Calculations on the (21-31) surface of Nb5Ga4 (P63/mcm) with r2SCAN meta-GGA yield a surface energy γ of 2.26 J m⁻².
With RPBE, we obtain for Ni₃RhGe₈(211) surface (Pm3̄m) (nonmagnetic calculation) a surface energy γ of 0.74 J m⁻².
With r2SCAN meta-GGA, we obtain for UMoSi(101) surface (Pnma) a surface energy γ of 1.95 J m⁻².
With r2SCAN+rVV10, we obtain for the (301) surface of AgZnGaSe3 (C222) a surface energy γ of 0.47 J m⁻².
Calculations on SrSmAl₃O₇(221) surface (Cmm2) with r2SCAN meta-GGA yield a surface energy γ of 1.41 J m⁻².
With r2SCAN+rVV10, we obtain for rhombohedral Ba₂BiTaO₆(0001) surface a surface energy γ of 0.89 J m⁻².
Calculations on cubic antiperovskite Ca₃AuN(110) surface with r2SCAN+rVV10 yield a surface energy γ of 0.92 J m⁻².
With r2SCAN meta-GGA, we obtain for Heusler Ir₂MnGa(110) surface a surface energy γ of 1.98 J m⁻².
Calculations on Mg₁₅WSi₁₆O₄₈(111) surface (Cm) with r2SCAN meta-GGA (remark: may be polar) yield a surface energy γ of 0.96 J m⁻².
Calculations on AgCd₂AlS₄(101) surface (I4̄2m) with r2SCAN meta-GGA (remark: may be polar) yield a surface energy γ of 0.69 J m⁻².
With r2SCAN meta-GGA, we obtain for the (010) surface of Lu(SeO3)F (P21/m) a surface energy γ of 0.50 J m⁻².
Calculations on the (11-26) surface of GaSn2Bi (R3m) with r2SCAN+rVV10 yield a surface energy γ of 0.64 J m⁻².